DFT results

Crystal	Case	Method	Remark	Result
breaking of the Si-O bond in a cluster model of SiO₂, SiF₃-OSi(OH)₃, on reaction with HF₂⁻ in the aqueous phase	with 6 extra explicit water molecules and 1 M etchant, via an associative route	PBE0-D3(BJ)/SMD//B3LYP-D4	this method missed its lab check	Gibbs energy of the fourth transition state relative to the separated reactants (Si-O breaks, 25 °C) -17.7 kJ/mol; Gibbs energy of the product complex relative to the separated reactants (25 °C) -39.2 kJ/mol
Ge–N bond-breaking step in wet etching of surface-oxidized germanium nitride by aqueous HF with H₃O⁺ (GeF₃-NH₂ cluster)	explicit solvation by 3 extra waters, 1 molar etchant in preassociated form, associative channel	r2SCAN-D4/SMD//B3LYP-D4	this method missed its lab check	Gibbs energy of the fourth transition state relative to the separated reactants (Ge-N breaks and H transfer, 25 °C) 0.9 kJ/mol; Gibbs energy of the product complex relative to the separated reactants (25 °C) -123.5 kJ/mol
aqueous etching reaction in which HF acts with H₃PO₄ to split the Si–N bond of Si(NH₂)₃-N(SiH₃)₂ (a model cluster for Si3N4)	explicit solvation by 3 extra waters, 1 molar etchant in preassociated form, associative channel	PBE0-D3(BJ)/SMD//B3LYP-D4	this method missed its lab check	Gibbs energy of the fourth transition state relative to the separated reactants (Si-F breaks, 25 °C) -41.3 kJ/mol; Gibbs energy of the fourth intermediate relative to the separated reactants (adduct, 25 °C) -51.2 kJ/mol; Gibbs energy of the fifth intermediate relative to the separated reactants (adduct, 25 °C) -68.6 kJ/mol; Gibbs energy of the sixth intermediate relative to the separated reactants (adduct, 25 °C) -110.3 kJ/mol; Gibbs energy of the seventh transition state relative to the separated reactants (Si-O breaks, 25 °C) -41.1 kJ/mol; Gibbs energy of the seventh intermediate relative to the separated reactants (adduct, 25 °C) -69.1 kJ/mol
the aqueous cleavage of the In-O bond of In(OH)2(H2O)-OSi(OH)3 (a cluster model of a silicate of In) by H2O2 (keeping its O-O bond)	3 further explicit waters, etchant at 1 mol/L, a path on which the metal first binds the new group	ωB97M-V/C-PCM//B3LYP-D4	this method missed its lab check; a structure keeps a stray imaginary mode; includes the metal's uptake of water; the metal may hold too few waters; forms with a further bridge, which can be much lower, were left out	Gibbs energy of the fourth transition state relative to the separated reactants (In-O breaks, 25 °C) 2.1 kJ/mol